crystal & system & functional & remark & energy relative to Ab Ba stacking [meV per unit cell] & interlayer separation measured between the facing planes of atoms [Å] \\
\hline
antiparallel bilayer of BN in Ab Cb stacking & bottom-up stacking notation, uppercase anions & rev-vdW-DF2 & not checked against measurements; sensitive to the choice of valence shells & 3.86 & 3.319 \\